Simulation summary

GW (G0W0@PBEsol) run on 1T-HfS2 in P-3m1, +2% uniaxial strain along [1-100], other dimensions held finished: calculated minimum direct energy gap = 2.712 eV
optB88-vdW run on GeSiN2O in No. 8, uniaxial strain ε = +1.5% along [010] finished: calculated minimum direct energy gap = 3.172 eV
PBEsol0 run on Sn5S7Se3 in P3m1, P3m1 order with 10% unlike pairs finished: calculated minimum direct energy gap = 2.306 eV
DFT-HSE06 run on SrSnTi2O6 in No. 123, under 2 GPa finished: calculated minimum direct energy gap = 2.665 eV
DFT (LDA) run on TlO4Cl in No. 216, (001) plane strained biaxially by +3% finished: calculated minimum direct energy gap = 4.288 eV
HSE06@PBE run on HfWO5 in No. 25, ε_biax = +2% in the (001) plane, all other strains zero finished: calculated minimum direct energy gap = 1.685 eV
WC run on Cs2Al2SO3 in No. 166 finished: calculated minimum direct energy gap = 3.391 eV
PBE0@PBE run on Al2TeSe in No. 156 finished: calculated minimum direct energy gap = 2.762 eV